Calculated properties

Rb2K3CuAs2 [No. 194]; r2SCAN+rVV10; nearest-neighbour Cu–As distance: 2.30 Å; nearest-neighbour K–As distance: 3.26 Å; nearest-neighbour K–Cu distance: 3.38 Å; nearest-neighbour Rb–As distance: 3.40 Å
Ni3Zn2 [No. 166]; r²SCAN; imaginary dielectric function ε2 (interband only) at 3 eV: 8.5; imaginary dielectric function ε2 (interband only) at 5 eV: 9.0
CaRuGa5 [No. 123]; r²SCAN; ratio of absorption cross-section to particle volume for a small sphere suspended in water at wavelengths of 400 to 700 nm: 13 μm²/μm³; ratio of absorption cross-section to particle volume for a small sphere suspended in water at wavelengths of 700 to 1350 nm: 4.5 μm²/μm³
Hf2MnRh [No. 225]; r²SCAN; Hf 5d PDOS per atom integrated over occupied states: 3.0; occupied Hf 5d band center relative to the Fermi level: -2.76 eV; Mn 3d PDOS per atom integrated over occupied states: 6.0; occupied Mn 3d band center relative to the Fermi level: -1.36 eV; Rh 4d PDOS per atom integrated over occupied states: 8.2; occupied Rh 4d band center relative to the Fermi level: -3.79 eV